Crystal; Space group; System; Theory; Remark; Result
amorphous phase of In-Ga-Zn-O with 2:1:3 cation stoichiometry; -; "In atom (bonded to 6 O; 2.72 Å from the defect) at an O vacancy (charge +2; the missing O was bonded to 2 In and 2 Zn; nearest metals Zn at 1.8 Å, In at 2.6 Å, Zn at 2.6 Å, In at 2.7 Å and In at 3.4 Å)"; r2SCAN; "such values missed their lab check, which had only other elements; a learned potential made the glass; includes a lasting rearrangement of the glass"; "¹¹⁵In C_Q -161 MHz; quadrupolar asymmetry 0.67"
amorphous InGaZnO4 network; -; reaction In-O + NH3 → In-NH2 + H-O of one molecule with one In-O bond, one typical reaction site, bond length 2.19 Å, first shell of the attacked In: 6 O, of the leaving O: 4 In at 108°, 112° and 139° to the bond; r²SCAN+rVV10; "barely checked against measurements; a learned potential made the glass; probably about 0.2 eV too low, to judge by coupled cluster on molecules; the search is unsure in glasses with a metal; the attacked bond doesn't fully break"; "relative TS energy ΔE_TS (w.r.t. the gas-phase reactant and guest-free glass) 2.23 eV; ΔE‡ relative to the molecule's lowest minimum beside the bond 1.13 eV"
bare (100) facet of NiO; -; reaction NiCl2* + CO(g) → NiCl2(CO)* at a top Ni atom (originally bonded to 5 O), cell area 1.38 nm²; rev-vdW-DF2//r²SCAN+rVV10; "not checked against measurements; a state may be metastable"; reaction energy for uptake of the ligand -1.47 eV
amorphous Ta2O5 between TiN(001) electrodes with 5.2 more O per nm²; -; "Ti atom (bonded to 3 O at 1.82 to 2.17 Å and 2 N at 2.09 to 2.21 Å; bonded to the added O; 1.0 Å outside the electrode's outer plane) at interstitial O (1.8 Å into the amorphous Ta2O5 from the electrode's outer plane) in a stack"; r²SCAN ΔSCF; "atoms' shifts narrowly missed their lab check; one small model of the interface; includes a wider rearrangement of the stack"; "Ti 2p3/2 core-electron binding energy (CEBE) from the Fermi level, with one-line calibration to experiment 456.49 eV; Ti 2p core-electron binding energy (CEBE) minus its mean inside the electrode without the defect 1.44 eV"
bare Pd(111) surface; -; ordered monolayer of the amine C18H39N (R-NH2 → RNH2*, R = octadecyl); BEEF-vdW on rev-vdW-DF2 geometries; "this kind of calculation missed its lab check; r2SCAN+rVV10's magnetism here may be an artefact"; most favourable monolayer density in terms of energy per molecule (of 3.81, 4.36 and 5.09) 3.81 molecules/nm²
4H-SiC; P63mc; vanadium (V, which isn't a vacancy) on Si's site next to interstitial H, 4H polytype, charge 0, spin 1, on the quasi-cubic site of Si, about Cs symmetry, nucleus: Si with 4 C at 1.84 to 1.93 Å, 2.73 Å from the atom with the most spin, mean of 2 alike; PBEsol on HSE06 geometries; -; Voronoi spin population of the atom 0.024 electrons
amorphous indium-zinc oxide (1:3 In:Zn); -; "Zn atom (bonded to 5 O; 3.99 Å from the defect) at interstitial H (charge -1; as H on metal; nearest metals Zn at 1.5 Å, Zn at 1.8 Å, Zn at 2.1 Å, Zn at 2.7 Å and Zn at 3.1 Å)"; r2SCAN; "not checked against measurements; a learned potential made the glass; usually not the lowest form at this charge; without the cell's charged background, about 0.2 eV higher per unit of positive charge; with the core hole its sign may differ"; "Zn 1s XPS binding energy shift (initial-state approximation) referenced to the mean of all Zn sites in the defect-free film 0.17 eV; initial-state Zn 1s core-level binding energy shift relative to the same atom in the defect-free structure 0.09 eV"
clean (-111)-oriented slab of monoclinic ZrO2; -; "etch step *ZrF + HF(g) → *ZrF-F + H (on 1 O), where F is shared with Zr (HF splitting its H-F bond; once the site has reacted with 1 HF), cell area 1.33 nm²"; r²SCAN+rVV10; "not checked against measurements; a higher saddle may lie on the way; the saddle covers only a later part of the step"; "activation barrier relative to the initial state 0.06 eV; energy of the transition state relative to the isolated reactants -1.49 eV; largest cumulative energy rise between any state and a later one on the reaction pathway 0.06 eV"